Relaxed structures from a DFT study of C on Si's site at the Si core of the Frank partial of vacancy type in SiC (P63mc)

They can include metastable forms and reference structures, such as a clean host or a free molecule. Learned potentials proposed many of the starting structures, and made any amorphous part.

The defect in the dipole's cell (C361Si359), relaxed in r2SCAN:
720
Lattice="15.9459 -19.0004 0.0069 16.0182 19.0004 0.1043 0 0 12.3107" pbc="T T T"
C 15.936 -9.074 0.032
Si 19.476 -8.429 0.047
C 14.195 -6.492 0.048
C 21.254 -8.99 0.052
Si 24.798 -8.031 0.067
C 19.484 -6.54 0.065
Si 15.982 -5.93 0.061
Si 21.239 -5.854 0.069
C 16.03 -4.059 0.09
C 21.258 -3.985 0.084
C 10.708 -3.712 0.062
Si 17.795 -3.435 0.092
Si 12.548 -3.338 0.093
Si 22.996 -3.287 0.079
C 17.871 -1.562 0.119
C 23.163 -1.379 0.091
Si 16.13 -0.934 0.135
Si 21.342 -0.9 0.096
C 21.18 0.916 0.093
Si 24.377 1.295 0.126
Si 19.487 1.553 0.117
C 8.987 2.865 0.116
C 14.289 3.411 0.147
C 19.477 3.424 0.113
Si 10.731 3.748 0.146
Si 21.236 3.988 0.093
Si 16.027 4.057 0.131
C 10.688 5.607 0.111
Si 7.119 5.75 0.065
C 21.273 5.847 0.093
C 16.008 5.931 0.11
Si 12.457 6.378 0.111
Si 17.77 6.571 0.102
C 7.128 7.659 0.065
C 12.467 8.257 0.093
C 17.768 8.463 0.086
Si 10.659 8.687 0.086
Si 15.991 9.079 0.087
C 10.663 10.57 0.07
C 12.689 -1.513 0.169
Si 10.978 -0.871 0.223
C 16.118 0.932 0.164
Si 14.383 1.55 0.188
C 11.04 0.918 0.281
Si 9.22 1.023 0.391
Si 6.355 0.229 1.224
C 7.998 -3.323 1.408
Si 4.457 -2.308 1.426
C 4.492 -0.358 1.354
Si 0.795 0.324 1.446
C 16.788 -16.752 1.485
C 18.621 -14.198 1.526
C 13.237 -14.041 1.516
Si 15.036 -13.487 1.525
C 15.042 -11.571 1.549
C 9.729 -11.122 1.527
Si 13.283 -10.832 1.543
C 7.945 -8.399 1.508
Si 11.513 -8.155 1.543
C 6.165 -5.68 1.482
Si 7.97 -5.23 1.466
C 2.628 -2.903 1.457
Si 22.167 1.499 1.524
C 6.349 2.286 1.481
Si 2.669 2.879 1.478
Si 20.409 -13.515 1.55
C 20.404 -11.584 1.575
Si 18.61 -10.992 1.563
C 18.6 -9.093 1.58
C 13.265 -8.939 1.56
C 23.926 -8.739 1.604
Si 16.832 -8.455 1.576
Si 22.121 -8.296 1.595
C 16.846 -6.566 1.597
C 22.123 -6.425 1.606
C 11.519 -6.272 1.558
Si 18.613 -5.932 1.605
Si 13.338 -5.835 1.588
Si 23.871 -5.693 1.605
C 18.65 -4.059 1.626
C 13.397 -3.986 1.627
C 23.857 -3.869 1.609
Si 15.181 -3.419 1.634
Si 20.4 -3.393 1.626
Si 9.816 -3.015 1.604
Si 25.5 -2.935 1.608
C 29.114 -2.93 1.595
C 20.496 -1.531 1.647
C 30.902 -0.304 1.574
Si 27.227 0.544 1.619
C 27.389 2.518 1.596
Si 29.208 3.029 1.598
Si 8.037 3.309 1.629
C 22.088 3.349 1.626
Si 23.883 3.715 1.593
C 8.029 5.221 1.616
C 23.942 5.583 1.637
C 18.641 5.929 1.642
Si 25.748 5.977 1.613
Si 9.777 6.101 1.642
Si 15.124 6.538 1.646
Si 20.417 6.499 1.633
C 9.797 7.986 1.627
Si 7.983 8.381 1.606
C 15.122 8.425 1.629
C 20.418 8.383 1.622
Si 23.995 8.709 1.62
Si 13.328 8.945 1.629
Si 18.656 9.074 1.622
C 13.318 10.846 1.613
C 18.643 10.973 1.609
Si 11.51 11.307 1.608
Si 22.203 11.408 1.606
Si 16.859 11.633 1.609
C 11.495 13.225 1.601
C 16.842 13.556 1.595
Si 13.219 14.091 1.598
Si 18.64 14.171 1.586
Si 14.976 16.755 1.579
C 15.274 -1.555 1.673
Si 24.224 -1.037 1.661
Si 13.547 -0.916 1.705
Si 18.734 -0.933 1.657
C 13.563 0.926 1.736
C 18.708 0.931 1.691
Si 16.963 1.562 1.698
C 11.676 3.322 1.696
C 16.895 3.439 1.671
Si 13.407 3.991 1.682
Si 18.642 4.053 1.656
C 13.37 5.843 1.653
C 9.947 -1.182 1.792
C 25.249 0.596 1.806
Si 11.824 1.507 1.794
C 8.761 -0.072 2.039
C 7.281 -0.564 2.609
Si 7.18 -2.514 2.902
Si 3.568 0.305 2.929
C 14.054 -16.689 3.033
Si 15.885 -16.095 3.032
Si 8.846 -7.859 3.046
C 8.832 -5.958 3.023
Si 5.313 -4.952 3.014
C 5.345 -3.006 2.975
C 1.721 -0.324 2.974
C 3.589 2.238 3.008
Si 5.406 2.909 3.03
C 15.919 -14.171 3.058
Si 17.718 -13.553 3.069
Si 12.377 -13.325 3.059
C 17.72 -11.634 3.096
C 12.371 -11.408 3.077
Si 15.945 -10.968 3.091
Si 21.267 -10.879 3.122
Si 10.631 -10.584 3.068
C 15.937 -9.073 3.109
C 21.255 -8.989 3.129
C 10.598 -8.691 3.075
Si 14.179 -8.369 3.102
Si 19.476 -8.429 3.124
Si 24.799 -8.03 3.145
C 14.196 -6.492 3.124
C 19.485 -6.541 3.142
C 24.802 -6.156 3.145
Si 15.983 -5.929 3.138
Si 21.239 -5.856 3.146
Si 10.66 -5.577 3.095
Si 26.522 -5.253 3.146
C 10.707 -3.713 3.14
Si 23.001 -3.311 3.149
C 26.498 -3.316 3.144
Si 28.173 -2.333 3.136
C 23.156 -1.428 3.148
C 28.111 -0.264 3.123
Si 29.991 0.358 3.121
C 24.98 1.327 3.111
C 24.675 2.781 3.138
Si 26.597 3.275 3.143
C 5.385 4.874 3.082
Si 7.119 5.75 3.143
C 7.129 7.659 3.143
C 10.663 10.571 3.148
C 21.306 10.838 3.147
Si 14.175 11.555 3.149
Si 19.54 11.582 3.145
C 14.148 13.497 3.138
C 19.529 13.504 3.128
Si 15.93 14.188 3.132
C 15.905 16.118 3.118
Si 17.73 16.75 3.101
C 16.031 -4.059 3.167
C 21.26 -3.99 3.159
Si 17.796 -3.434 3.168
Si 12.547 -3.339 3.17
C 17.873 -1.562 3.193
C 12.687 -1.513 3.246
Si 16.132 -0.936 3.21
Si 21.379 -0.904 3.18
C 16.124 0.929 3.233
C 21.43 0.933 3.212
Si 19.609 1.554 3.209
C 8.986 2.865 3.193
C 14.292 3.411 3.223
C 19.504 3.418 3.195
Si 10.731 3.748 3.223
Si 21.26 3.969 3.182
Si 16.031 4.057 3.207
C 26.573 5.191 3.157
C 10.687 5.607 3.188
C 21.283 5.833 3.171
C 16.009 5.931 3.186
Si 23.08 6.302 3.155
Si 12.456 6.378 3.188
Si 17.77 6.569 3.178
C 23.08 8.182 3.156
C 12.467 8.258 3.171
C 17.768 8.462 3.163
Si 10.659 8.688 3.164
Si 21.324 8.945 3.157
Si 15.991 9.079 3.165
C 15.975 10.982 3.15
Si 10.977 -0.871 3.3
Si 14.388 1.55 3.261
C 11.038 0.917 3.357
Si 9.219 1.023 3.468
Si 6.355 0.229 4.303
C 4.492 -0.358 4.433
C 25.276 0.587 4.408
Si 7.97 -5.23 4.543
C 7.997 -3.323 4.486
C 2.628 -2.903 4.536
Si 4.457 -2.308 4.505
Si 0.797 0.324 4.528
C 16.788 -16.752 4.565
C 18.621 -14.198 4.604
C 13.238 -14.04 4.596
Si 15.037 -13.486 4.601
Si 20.409 -13.515 4.628
C 15.043 -11.57 4.624
C 9.729 -11.12 4.605
Si 18.61 -10.992 4.641
Si 13.283 -10.831 4.619
C 13.265 -8.939 4.632
C 7.945 -8.399 4.584
Si 11.513 -8.155 4.619
C 11.519 -6.272 4.634
C 6.165 -5.68 4.559
Si 24.233 -1.053 4.621
Si 27.245 0.544 4.628
C 6.349 2.286 4.559
Si 2.669 2.879 4.557
C 20.404 -11.584 4.653
C 18.6 -9.093 4.657
C 23.926 -8.739 4.682
Si 16.832 -8.455 4.653
Si 22.121 -8.296 4.673
C 16.847 -6.566 4.674
C 22.123 -6.426 4.684
Si 18.613 -5.931 4.682
Si 13.338 -5.835 4.664
Si 23.872 -5.695 4.686
C 18.651 -4.058 4.702
C 13.397 -3.986 4.704
C 23.858 -3.87 4.687
Si 15.181 -3.419 4.71
Si 20.402 -3.392 4.699
Si 9.816 -3.015 4.682
Si 25.506 -2.944 4.685
C 29.115 -2.931 4.676
C 15.274 -1.555 4.747
C 20.5 -1.529 4.716
Si 18.738 -0.934 4.728
C 30.905 -0.304 4.658
C 18.728 0.931 4.741
C 27.39 2.52 4.687
Si 29.211 3.031 4.686
Si 8.037 3.309 4.707
C 22.095 3.347 4.739
C 16.898 3.438 4.744
Si 23.887 3.727 4.704
Si 18.645 4.051 4.733
C 8.029 5.221 4.694
C 23.944 5.589 4.67
C 13.369 5.843 4.729
C 18.642 5.928 4.716
Si 25.75 5.98 4.704
Si 9.776 6.101 4.719
Si 15.124 6.538 4.722
Si 20.418 6.497 4.707
C 9.797 7.986 4.704
Si 7.983 8.381 4.684
C 15.122 8.425 4.706
C 20.419 8.382 4.696
Si 23.995 8.709 4.694
Si 13.328 8.945 4.706
Si 18.656 9.073 4.698
C 13.319 10.846 4.691
C 18.643 10.973 4.686
Si 11.51 11.306 4.686
Si 22.203 11.408 4.683
Si 16.859 11.632 4.686
C 11.495 13.224 4.679
C 16.842 13.556 4.673
Si 13.219 14.09 4.677
Si 18.64 14.171 4.664
Si 14.977 16.755 4.66
Si 13.547 -0.917 4.78
C 13.562 0.925 4.807
Si 16.974 1.562 4.755
C 11.676 3.322 4.772
Si 13.407 3.991 4.757
C 9.947 -1.182 4.869
Si 11.824 1.507 4.869
Si 22.188 1.504 4.886
C 8.761 -0.072 5.117
C 7.281 -0.564 5.687
Si 7.18 -2.514 5.98
Si 3.567 0.305 6.008
Si 24.465 1.298 6.029
C 14.048 -16.691 6.114
Si 15.88 -16.096 6.111
C 15.916 -14.172 6.136
Si 17.716 -13.554 6.146
Si 12.387 -13.298 6.141
Si 10.636 -10.579 6.147
Si 8.846 -7.858 6.123
C 8.832 -5.958 6.1
Si 5.313 -4.952 6.091
C 5.346 -3.006 6.053
C 1.72 -0.325 6.054
C 3.588 2.238 6.087
Si 5.406 2.909 6.108
C 17.719 -11.635 6.173
C 12.386 -11.388 6.157
Si 15.944 -10.968 6.168
Si 21.267 -10.88 6.2
C 15.937 -9.074 6.185
C 21.254 -8.99 6.206
C 10.599 -8.687 6.152
Si 14.178 -8.37 6.178
Si 19.476 -8.429 6.202
Si 24.798 -8.032 6.224
C 14.196 -6.492 6.2
C 19.484 -6.54 6.219
C 24.8 -6.159 6.225
Si 15.982 -5.93 6.215
Si 21.239 -5.855 6.223
Si 10.66 -5.577 6.172
Si 26.519 -5.256 6.225
C 16.031 -4.059 6.244
C 21.259 -3.986 6.234
C 10.708 -3.712 6.217
Si 17.796 -3.435 6.244
Si 12.548 -3.339 6.247
Si 22.998 -3.294 6.22
C 26.49 -3.323 6.224
Si 28.157 -2.333 6.212
C 23.168 -1.389 6.204
C 28.048 -0.267 6.188
Si 29.965 0.359 6.194
C 24.715 3.103 6.233
Si 26.554 3.328 6.237
C 5.384 4.874 6.159
C 26.61 5.244 6.237
Si 7.119 5.75 6.221
C 21.276 5.843 6.249
Si 23.078 6.301 6.228
C 7.128 7.659 6.22
C 23.081 8.182 6.228
C 12.467 8.257 6.248
C 17.768 8.463 6.239
Si 10.659 8.687 6.241
Si 21.324 8.945 6.232
Si 15.991 9.079 6.242
C 10.663 10.57 6.226
C 21.306 10.838 6.223
C 15.974 10.983 6.228
Si 14.174 11.555 6.227
Si 19.54 11.582 6.222
C 14.147 13.497 6.217
C 19.529 13.504 6.205
Si 15.929 14.188 6.211
C 15.904 16.118 6.198
Si 17.729 16.75 6.18
C 17.873 -1.562 6.264
C 12.688 -1.513 6.322
Si 16.132 -0.934 6.283
Si 21.355 -0.905 6.269
C 16.123 0.931 6.294
Si 14.386 1.55 6.33
Si 19.523 1.551 6.311
C 8.986 2.865 6.271
C 14.29 3.411 6.297
C 19.487 3.422 6.277
Si 10.731 3.748 6.3
Si 21.244 3.984 6.276
Si 16.029 4.057 6.281
C 10.687 5.607 6.265
C 16.009 5.931 6.262
Si 12.456 6.378 6.265
Si 17.77 6.57 6.253
Si 10.978 -0.871 6.377
C 11.038 0.917 6.433
C 21.246 0.919 6.356
Si 9.219 1.023 6.545
Si 6.354 0.229 7.381
C 4.492 -0.358 7.511
C 16.784 -16.753 7.643
C 6.165 -5.68 7.637
Si 7.97 -5.23 7.621
C 7.998 -3.323 7.564
C 2.628 -2.903 7.614
Si 4.457 -2.308 7.582
Si 0.786 0.324 7.604
C 25.236 0.479 7.641
C 6.349 2.286 7.637
Si 2.666 2.878 7.635
C 18.619 -14.199 7.681
C 13.237 -14.039 7.673
Si 15.034 -13.488 7.68
Si 20.408 -13.515 7.706
C 15.044 -11.57 7.703
C 20.403 -11.585 7.73
C 9.732 -11.107 7.683
Si 18.61 -10.993 7.719
Si 13.288 -10.824 7.699
C 18.6 -9.093 7.734
C 13.266 -8.933 7.712
Si 16.831 -8.455 7.731
C 7.944 -8.398 7.661
Si 11.513 -8.153 7.697
C 11.519 -6.271 7.711
Si 13.339 -5.835 7.742
Si 24.218 -1.083 7.743
C 30.883 -0.305 7.733
Si 27.161 0.536 7.72
Si 18.639 14.172 7.741
Si 14.968 16.755 7.737
C 23.925 -8.74 7.76
Si 22.119 -8.298 7.75
C 16.844 -6.567 7.752
C 22.118 -6.429 7.761
Si 18.61 -5.933 7.76
Si 23.863 -5.696 7.762
C 18.646 -4.062 7.779
C 13.397 -3.985 7.782
C 23.839 -3.874 7.764
Si 15.182 -3.418 7.787
Si 20.396 -3.4 7.779
Si 9.817 -3.014 7.76
Si 25.491 -2.958 7.766
C 29.106 -2.927 7.753
C 15.275 -1.553 7.823
C 20.485 -1.544 7.798
Si 18.723 -0.934 7.808
C 18.657 0.928 7.829
Si 16.934 1.563 7.837
C 27.369 2.52 7.759
Si 29.189 3.025 7.762
Si 8.037 3.309 7.785
C 11.675 3.322 7.849
C 16.885 3.441 7.822
C 22.083 3.359 7.814
Si 23.873 3.786 7.778
Si 13.406 3.991 7.834
Si 18.631 4.058 7.812
C 8.029 5.221 7.772
C 23.934 5.635 7.768
C 13.37 5.843 7.807
C 18.638 5.933 7.794
Si 25.754 5.995 7.779
Si 9.777 6.101 7.797
Si 15.124 6.538 7.799
Si 20.414 6.506 7.786
C 9.797 7.986 7.782
Si 7.983 8.38 7.762
C 15.122 8.425 7.784
C 20.418 8.388 7.774
Si 23.994 8.71 7.772
Si 13.328 8.945 7.784
Si 18.656 9.076 7.776
C 13.318 10.846 7.769
C 18.642 10.975 7.764
Si 11.509 11.306 7.764
Si 22.202 11.409 7.761
Si 16.858 11.633 7.764
C 11.494 13.224 7.757
C 16.841 13.556 7.751
Si 13.215 14.093 7.754
C 9.949 -1.182 7.947
Si 13.548 -0.916 7.857
C 13.562 0.927 7.881
Si 11.824 1.507 7.944
Si 22.13 1.505 7.94
C 8.763 -0.071 8.195
C 7.282 -0.563 8.765
C 5.346 -3.006 9.13
Si 7.181 -2.514 9.058
C 1.713 -0.325 9.13
Si 3.564 0.305 9.084
C 14.041 -16.692 9.189
Si 15.874 -16.098 9.188
C 15.916 -14.173 9.214
Si 17.715 -13.554 9.224
Si 12.381 -13.301 9.216
C 12.385 -11.388 9.233
Si 15.945 -10.969 9.246
Si 10.637 -10.576 9.225
C 10.6 -8.684 9.231
Si 8.845 -7.859 9.201
C 8.832 -5.958 9.178
Si 5.313 -4.952 9.169
Si 24.386 1.269 9.225
C 3.587 2.237 9.164
Si 5.405 2.909 9.185
C 5.384 4.873 9.237
C 17.719 -11.635 9.251
Si 21.266 -10.88 9.278
C 15.936 -9.074 9.264
C 21.254 -8.991 9.284
Si 14.179 -8.367 9.257
Si 19.474 -8.43 9.28
Si 24.797 -8.03 9.301
C 14.195 -6.49 9.279
C 19.481 -6.543 9.297
C 24.797 -6.156 9.302
Si 15.982 -5.929 9.294
Si 21.236 -5.858 9.302
Si 10.66 -5.577 9.25
Si 26.517 -5.255 9.303
C 16.029 -4.059 9.322
C 21.252 -3.994 9.315
C 10.709 -3.712 9.295
Si 17.794 -3.436 9.323
Si 12.549 -3.338 9.325
Si 22.987 -3.297 9.306
C 26.486 -3.328 9.302
Si 28.147 -2.326 9.291
C 17.867 -1.565 9.346
C 23.146 -1.399 9.302
Si 21.338 -0.903 9.341
C 28.031 -0.265 9.275
Si 29.942 0.358 9.275
C 8.987 2.865 9.349
C 24.694 3.09 9.3
Si 26.533 3.314 9.304
Si 21.233 3.99 9.345
C 26.602 5.239 9.313
C 10.688 5.607 9.343
Si 7.119 5.75 9.298
C 16.007 5.933 9.341
C 21.271 5.852 9.325
Si 23.072 6.32 9.313
Si 12.457 6.378 9.343
Si 17.768 6.573 9.332
C 7.128 7.658 9.298
C 23.077 8.195 9.312
C 12.467 8.257 9.326
C 17.768 8.465 9.318
Si 10.659 8.688 9.319
Si 21.322 8.951 9.312
Si 15.991 9.08 9.32
C 10.662 10.571 9.304
C 21.304 10.842 9.302
C 15.974 10.983 9.306
Si 14.174 11.556 9.305
Si 19.539 11.584 9.3
C 14.146 13.499 9.294
C 19.529 13.504 9.283
Si 15.928 14.189 9.288
C 15.9 16.119 9.275
Si 17.726 16.749 9.257
C 12.69 -1.512 9.401
Si 16.126 -0.934 9.363
C 16.101 0.931 9.381
C 21.175 0.916 9.394
Si 14.374 1.551 9.412
Si 19.478 1.553 9.374
C 14.285 3.411 9.377
C 19.473 3.426 9.351
Si 10.732 3.747 9.378
Si 16.023 4.059 9.361
Si 10.98 -0.871 9.455
C 11.042 0.918 9.512
Si 9.222 1.023 9.623
Si 6.355 0.229 10.457
C 7.998 -3.323 10.641
C 4.491 -0.359 10.587
C 16.784 -16.753 10.719
C 13.236 -14.04 10.75
C 7.944 -8.398 10.742
C 6.165 -5.68 10.715
Si 7.97 -5.23 10.699
C 2.628 -2.903 10.691
Si 4.457 -2.308 10.659
Si 0.784 0.324 10.682
C 6.349 2.286 10.714
Si 2.666 2.878 10.712
C 18.619 -14.199 10.759
Si 15.033 -13.488 10.757
Si 20.408 -13.515 10.783
C 15.044 -11.571 10.78
C 20.403 -11.585 10.808
C 9.732 -11.109 10.76
Si 18.61 -10.993 10.797
Si 13.287 -10.825 10.775
C 18.6 -9.093 10.813
C 13.266 -8.934 10.79
C 23.925 -8.74 10.837
Si 16.83 -8.455 10.809
Si 22.119 -8.298 10.829
Si 11.513 -8.153 10.776
C 16.844 -6.567 10.83
C 22.118 -6.429 10.84
C 11.519 -6.271 10.79
Si 18.61 -5.934 10.838
Si 13.339 -5.835 10.821
Si 23.862 -5.694 10.841
C 23.838 -3.873 10.846
Si 9.817 -3.014 10.837
Si 25.486 -2.95 10.84
C 29.104 -2.926 10.83
Si 24.21 -1.07 10.845
C 30.879 -0.305 10.81
Si 27.151 0.532 10.827
C 27.368 2.517 10.835
Si 29.186 3.024 10.834
Si 23.865 3.779 10.84
C 8.029 5.221 10.849
C 23.932 5.632 10.848
Si 7.983 8.38 10.839
C 13.318 10.846 10.846
C 18.642 10.975 10.842
Si 11.509 11.307 10.842
Si 22.202 11.408 10.84
Si 16.858 11.633 10.842
C 11.494 13.224 10.835
C 16.841 13.556 10.828
Si 13.215 14.093 10.832
Si 18.639 14.172 10.819
Si 14.966 16.756 10.813
C 18.645 -4.062 10.859
C 13.397 -3.985 10.86
Si 15.182 -3.418 10.867
Si 20.395 -3.401 10.857
C 15.276 -1.553 10.906
C 20.48 -1.547 10.875
Si 13.548 -0.915 10.938
Si 18.719 -0.933 10.887
C 25.232 0.484 10.851
C 18.638 0.927 10.905
Si 22.125 1.497 10.893
Si 16.923 1.563 10.918
Si 8.038 3.309 10.862
C 11.675 3.322 10.928
C 16.881 3.441 10.901
C 22.075 3.363 10.873
Si 13.406 3.991 10.915
Si 18.628 4.059 10.888
C 13.37 5.843 10.886
C 18.637 5.935 10.873
Si 25.752 5.992 10.852
Si 9.777 6.101 10.875
Si 15.124 6.538 10.879
Si 20.414 6.507 10.864
C 9.797 7.986 10.86
C 15.122 8.425 10.862
C 20.418 8.389 10.854
Si 23.994 8.709 10.854
Si 13.328 8.945 10.862
Si 18.655 9.076 10.855
C 9.949 -1.182 11.025
C 13.563 0.927 10.968
Si 11.824 1.507 11.027
C 8.763 -0.071 11.272
C 7.282 -0.563 11.842
Si 7.181 -2.514 12.135
Si 5.313 -4.952 12.247
C 5.346 -3.006 12.208
C 1.718 -0.325 12.205
Si 3.566 0.305 12.16
C 3.588 2.238 12.241
C 14.046 -16.692 12.264
Si 15.879 -16.097 12.264
C 15.915 -14.172 12.292
Si 17.716 -13.554 12.302
Si 12.384 -13.3 12.289
C 17.719 -11.635 12.329
C 12.385 -11.389 12.31
Si 15.944 -10.969 12.324
Si 10.636 -10.581 12.302
C 10.599 -8.688 12.31
Si 14.178 -8.37 12.336
Si 8.846 -7.859 12.28
C 8.832 -5.958 12.256
Si 10.66 -5.577 12.329
Si 5.406 2.909 12.263
C 5.384 4.873 12.314
C 15.903 16.118 12.35
Si 17.728 16.749 12.333
Si 21.266 -10.88 12.355
C 24.8 -6.159 12.377
Si 26.518 -5.253 12.38
C 26.487 -3.321 12.378
Si 28.152 -2.331 12.371
C 28.035 -0.268 12.369
Si 29.957 0.359 12.359
C 24.709 3.101 12.365
Si 26.543 3.319 12.365
C 26.608 5.239 12.388
Si 23.078 6.297 12.396
C 23.081 8.18 12.396
Si 21.324 8.944 12.392
C 21.306 10.838 12.38
C 15.974 10.983 12.384
Si 14.174 11.555 12.382
Si 19.54 11.582 12.378
C 14.147 13.497 12.37
C 19.529 13.504 12.361
Si 15.929 14.188 12.365
